Simulation summary

wurtzite ZnO in P63mc, (10-10) surface, 11.4 Å film
functional: HSE06@PBE
calculated minimum direct band gap: 2.501 eV
observed: bulk ZnO (P63mc): band gap 3.2 eV (300 K)

Ga3AlAs4(11-20) surface in P3m1, no. 156, 10.1 Å slab
functional: PBE0@PBE
calculated minimum direct band gap: 2.522 eV
observed: Ga0.75Al0.25As (alloy, F-43m): band gap 1.81 eV (film, 300 K, direct, reflectivity)

Ga3AlIn2N6 in P31m, (10-10) surface, 4.9 Å film
functional: HSE06@PBE
calculated minimum direct band gap: 1.867 eV

VCoNiSi3 in R3m, no. 160
functional: PW91
calculated minimum direct band gap: 0.879 eV

InAl2As3 in P3m1, (11-20) surface, 4.1 Å film
functional: HSE06@PBE
calculated minimum direct band gap: 2.651 eV

SnZnSe2 in R3m, no. 160, freestanding sheet, 2-layer
functional: PBE0@PBE
calculated minimum direct band gap: 2.029 eV

potassium hexafluoroarsenate(11-20) surface in R-3, no. 148, 11.1 Å slab
functional: r²SCAN
calculated minimum direct band gap: 6.341 eV

InBAlAs3(1 0 0) surface in Imm2, no. 44, 3.8 Å slab
functional: r²SCAN
calculated minimum direct band gap: 0.859 eV